First-principles data

NiSi (Pnma), Pt migration by the vacancy mechanism, starting from Pt on Si's site and a vacancy of Si, whose lowest pair has Pt moved to Ni's site, axes b < a < c, rich limits set by the pure elements or spontaneous vacancies, ignoring other compounds | PBEsol on r²SCAN geometries (remark: the same calculation in r2SCAN missed its lab check; may not be converged with the cell's size; diffusion in real samples may be far faster) | activation energy of diffusion with equilibrium vacancies, Ni-rich 1.96 eV | activation energy of diffusion with equilibrium vacancies, Si-rich 3.14 eV
monoclinic hafnium oxide (P2<sub>1</sub>/c), Hf-site Nb, charge 0, spin 1/2, about C1 symmetry, nucleus: Nb with 7 O at 2.00 to 2.26 Å, part of the defect and with the most spin | r²SCAN on HSE06 geometries (remark: transition-metal guests' couplings missed their lab check; the orbital term is left out, and may be large; in a test radical the isotropic part was over 25% off the all-electron value) | anisotropic hyperfine constant b of ⁹³Nb (A∥ = a + 2b) 101 MHz
amorphous oxide with a metal composition of In:Ga:Zn = 1:3:6, O atom (of a hydroxyl; neighbours Ga at 1.89 Å (which has 4 O), Zn at 2.10 Å (5 O), Zn at 2.21 Å (4 O); H at 0.977 Å; 0.98 Å from the defect) at interstitial H (charge +1; as a hydroxyl; nearest metals Zn at 2.3 Å, Ga at 2.5 Å, Ga at 2.6 Å, Zn at 2.7 Å and Ga at 3.1 Å), broadening width 1 eV, energies corrected to reproduce the experimental peak in ZnO | r²SCAN with half a core hole (remark: such values missed their lab check; a learned potential made the glass) | X-ray absorption onset E<sub>onset</sub> at the O K edge (0.25 Mb criterion) 534.62 eV | normalized first moment of the O K-edge XAS spectrum over 528–548 eV 540.20 eV | photon energy hν of the single maximum in the O K-edge photoabsorption cross-section 538.8 eV
alpha-alumina (R-3c), O-site Te, total magnetization (μB): 1 for q = +3, 0 for q = +2, metastable minimum for q = +3 | DD-r²SCAN (remark: one charge is never the lowest (negative U); such barriers missed their lab check, and real ones can be far lower) | classical hole capture barrier at charge +2 from the configuration coordinate diagram 0.79 eV | Marcus-theory energy barrier to hole capture, initial charge +2 0.48 eV
Ru2Si (Pnma), free-standing 0.58 nm diameter [001] nanowire, 15 atoms per repeat, as Ru10Si5, 300 K, current along the wire | RPBE on rescaled r²SCAN geometries (remark: not checked against measurements; partly reconstructed from the ideal cut; functionals differ widely on its moments) | ballistic conductance G<sub>b</sub> 1.02 G₀ | Sharvin conductance per unit cross section G<sub>Sh</sub>/A 0.294 ×10¹⁵ S/m² | ballistic G/A as a fraction of the bulk value 0.552 | (σ/τ)/(σ/τ)_bulk at equal constant τ 0.252 | ratio of majority-spin to total ballistic conductance 53 %
Si–Si bond oxidation by H<sub>2</sub>O<sub>2</sub> in the presence of HCl in water (SiH(SiH<sub>3</sub>)F-SiH<sub>3</sub> cluster model of Si), multi-step oxidation pathway, 3 extra explicit waters, 1 mol L⁻¹ pre-associated etchant | r²SCAN-D4/SMD//B3LYP-D4 (remark: this method missed its lab check) | free energy of activation ΔG<sub>act</sub> (25 °C, max. rise from reactants or any prior minimum) 61.3 kJ/mol | log10 of the reaction rate per bond in 1/s from the Eyring equation at 25 °C with the preassociated etchant complex at 1 M 2.1
Zn–S bond oxidation in Zn(OH)(H<sub>2</sub>O)<sub>2</sub>-SH (ZnS cluster model) by aqueous H<sub>2</sub>O<sub>2</sub>, reactants plus 3 explicit H2O, etchant conc. 1 M, multistep oxidative route | ωB97M-V/C-PCM//B3LYP-D4 (remark: this method missed its lab check; includes the metal's uptake of water; the metal may hold too few waters) | Gibbs free energy of the reactant complex relative to the separated reactants at 25 °C -20.3 kJ/mol | G<sub>rel</sub> of the Zn–O bond-forming, H-transfer transition state TS1 (25 °C, zero at separated reactants) 11.3 kJ/mol | relative Gibbs energy ΔG of the intermediate (bond uncleaved, incoming non-water group bound to the metal, 25 °C, separated reactants as zero) -11.1 kJ/mol | Gibbs free energy of the product complex relative to the separated reactants at 25 °C -177.8 kJ/mol
diffusion of subsurface N toward the Si/Ti-terminated TiSi(210) surface, axes b < c < a, 1.0 N atoms/nm², from its most stable site up to 2.15 Å deep to that on the surface | RPBE + harmonic transition-state theory on rescaled rev-vdW-DF2 geometries and vibrations (remark: not checked against measurements; a lower route may have been missed) | log₁₀ rate constant (s⁻¹) at 200 °C 6.0 | log₁₀ rate constant (s⁻¹) at 300 °C 7.2 | log₁₀ rate constant (s⁻¹) at 400 °C 8.1